Simulation summary

## LuPrSn6 in No. 123, +1.6% biaxial strain in the (001) plane
SevenNet-0 (machine-learned potential) results
E(ε) − E(0): 1.546 meV atom⁻¹
average in-plane stress (tensile positive): 0.625 GPa